According to DFT-PBE, the (001) surface of B19 IrW (Pmma) (19.4 Å thick film) has a mean distance to the nearest neighbour of 2.724 Å, a distance between the film's outermost nuclei of 17.52 Å and a shortest distance between two atoms of 2.700 Å. At the PET-OMat-S (machine-learned potential) level, the Zn_{Al} defect (next to 4 Al, 5 Ta and 3 Ti) in Al2TaTi (C2/m) (1/18 substitution) shows a substitution energy of 0.42 eV. At the HSE06@PBE level, a nanosheet of Hf2Se6Zr (P-31m) (3 monolayers) shows an electron affinity of 4.78 eV. At the DFT-PBE level, the (11-20) surface of MnHgTe2 (R3m) (9.1 Å film) (remark: not the ground state; doubtful) shows a density of states within about 0.2 eV of the Fermi level of 0.057 states/eV per atom and a spin polarisation near the Fermi level of -30.06 %. At the DFT-r2SCAN level, Ge3Si4 (Cm) shows a lattice constant a of 12.96 Å, a lattice constant b of 3.912 Å, a lattice constant c of 11.72 Å and a β of the conventional cell of 95.75 °. According to DFT-PBEsol, the (001) surface of alpha-tungsten disilicide (3.9 Å thick film) has a density of states within about 0.2 eV of the Fermi level of 1.097 states/eV per atom. According to DFT-PBE, the (111) surface of fluorite-type titanium dihydride (23.0 Å thick film) has a distance between the film's outermost nuclei of 22.17 Å and a shortest distance between two atoms of 1.894 Å. According to vdW-DF-cx, GeSb2SeTe3 (R3m) (remark: without LO-TO splitting) has a highest zone-center phonon of 181 cm-1. According to MACE-MPA-0 (machine-learned potential), the neutral Ag_{i} defect in dhcp elemental silver (36-site supercell, all Δμ = 0 relative to the elemental phases) has a formation energy of 3.29 eV. According to PET-OMAD-S (machine-learned potential), the Sb_{Sn} defect (site 2 of 2) in Ge4Sn (Cm) (1/6 substitution) has a substitution energy of 0.38 eV. According to HSE06@PBE, a nanosheet of S3SeSn2 (Pmc2_1) (2 monolayers) (remark: doubtful) has an electron affinity of 5.00 eV. In experiments on SiO2 (phase not stated), the electron affinity is 0.9 eV. According to HSE06@PBE, the (100) surface of α-cristobalite silicon dioxide (P4_12_12) (4.9 Å thick film) has an electron affinity of 2.18 eV.